| compound | symmetry | theory | result |
|---|---|---|---|
| orthorhombic NiRuGaAl | Pmmm, No. 47 | DFT (r2SCAN) | bulk modulus 204 GPa |
| monoclinic SrGe7N10 | Pc, No. 7 | DFT (r2SCAN) | electron DOS mass m_de 0.28 m_0; effective conduction band density of states (300 K) 3.8e+18 per cm³; gap to the next-higher conduction band 1.31 eV; hole mass 6.3 m_0; m_dh* 6.8 m_0; valence band effective density of states N_v at 300 K 4.4e+20 per cm³ |
| tetragonal ZrNi4Zn8 | I4/mmm, No. 139 | DFT (r2SCAN) | zirconium electric field gradient (V_zz) 6.37 ×10²¹ V/m²; zirconium electric field gradient (EFG) asymmetry parameter 0.00; size of the Zr NMR quadrupolar coupling C_Q 27.1 MHz; max. NQR freq. (Zr) 8.14 MHz; nickel electric field gradient (V_zz) -1.87 ×10²¹ V/m²; nickel electric field gradient (EFG) asymmetry parameter 0.63 |
| orthorhombic LaHf4N6 | Cmcm, No. 63 | DFT (r2SCAN) | ε″ (interband, 3 eV) 1.3; ε″ (interband, 5 eV) 7.9 |
| triclinic KMnFe2Br8 | P1, No. 1 | r²SCAN+U+rVV10 | V/N 31.1 Å3/atom |
| hexagonal Zr6CrSb2 | P-62m, No. 189 | DFT (r2SCAN) | largest magnetic moment from the spin density integrated over an atomic sphere 2.63 μB |
| triclinic RbGe2VCl8 | P-1, No. 2 | r²SCAN+U+rVV10 | local magnetic moment on V 1.74 μB |
| rhombohedral Na3Cr3SnO8 | R-3m, No. 166 | hybrid DFT (HSE06) | maximum absolute site-projected moment within Cr spheres 2.51 μB |
| tetragonal Mg2Ru5GaP2 | P4/mbm, No. 127 | DFT (r2SCAN) | bulk modulus 190 GPa |
| monoclinic TlCoVS3 | P2_1/m, No. 11 | DFT (r2SCAN) | Tl 6s electron count per atom (filled states) 1.9; normalized first moment of the occupied Tl 6s projected density of states about the VBM -5.08 eV; Tl 6p electron count per atom (filled states) 0.9; Co 3d electron count per atom (filled states) 7.6; normalized first moment of the occupied Co 3d projected density of states about the VBM -2.85 eV; V 3d electron count per atom (filled states) 3.7 |
| tetragonal CuCoCrO4 | P4_122, No. 91 | r²SCAN+U | average Cu Bader charge 1.37 e; average Co Bader charge 1.40 e; average Cr Bader charge 1.90 e; average O Bader charge -1.17 e |
| cubic Ta2NbRh | Fm-3m, No. 225 | DFT (r2SCAN) | ε″ (interband, 3 eV) 19; ε″ (interband, 5 eV) 14 |
| tetragonal MgMn3Te4 | P-4m2, No. 115 | r²SCAN+rVV10 | hydrostatic pressure coefficient of the energy gap -61.3 meV/GPa; calculated ∂E_g/∂(ln V) 2.54 eV; calculated derivative of the smallest direct gap with respect to ln V 2.00 eV; fractional change in magnetic moment per fractional change in volume 0.20; K 41.4 GPa |
| orthorhombic HfZr2NiPt2Al3 | Amm2, No. 38 | DFT (r2SCAN) | total DOS at the Fermi energy calculated with SOC 0.23 per eV per atom; binding energy per atom relative to free atoms (SOC included) 5.74 eV/atom |
| monoclinic C5H5ClNO4Re | P2_1/c, No. 14 | r²SCAN+rVV10 | average N Bader charge -1.36 e; average H Bader charge 0.23 e; average Re Bader charge 2.91 e; average C Bader charge 0.24 e; average O Bader charge -0.95 e; average Cl Bader charge -0.12 e |
| monoclinic C8H17B10NO | P2_1, No. 4 | r²SCAN+rVV10 | electron DOS mass m_de 7.4 m_0; effective conduction band density of states (300 K) 5e+20 per cm³; gap to the next-higher conduction band 0.14 eV; hole mass 41 m_0; m_dh* 14 m_0; valence band effective density of states N_v at 300 K 1.3e+21 per cm³ |
| monoclinic La3Co2Cu | P2_1/c, No. 14 | DFT (r2SCAN) | E_f -0.01 eV/atom |
| orthorhombic Li3VSe2S2 | Cmm2, No. 35 | hybrid DFT (HSE06) | calculated minimum direct band gap 2.93 eV; calculated SOC-corrected band gap 2.59 eV |
| orthorhombic In2(TeO3)3 | Pnma, No. 62 | hybrid DFT (HSE06) | calculated minimum direct band gap 4.36 eV; calculated SOC-corrected band gap 4.29 eV; calculated lowest direct energy gap with spin–orbit effects 4.31 eV |
| monoclinic C26H20CoN10S2 | C2/m, No. 12 | hybrid DFT (HSE06) | calculated minimum direct band gap 3.62 eV |
| cubic Nb6WGa | Pm-3, No. 200 | DFT (r2SCAN) | real relative permittivity (n² − k²) at 633 nm -6.9; ε″(633 nm) 28 |
| tetragonal Ta2NbV | P4/mmm, No. 123 | DFT (r2SCAN) | real relative permittivity (n² − k²) at 633 nm -2.1; ε″(633 nm) 17 |
| tetragonal CoNiZn2 | I4/mmm, No. 139 | DFT (r2SCAN) | calculated bandgap energy 0.00 eV |
| tetragonal TiMn2Ga4 | I4/mmm, No. 139 | DFT (r2SCAN) | free-carrier plasma frequency 3.59 eV; Fermi velocity v_F (rms) 4.05 ×10⁵ m/s; resistivity–mean free path product (ρλ) 17.3 ×10⁻¹⁶ Ω m²; lowest Drude plasma frequency 3.31 eV; ħω_p (max) 3.72 eV; ρλ product along the best axis 17.0 ×10⁻¹⁶ Ω m² |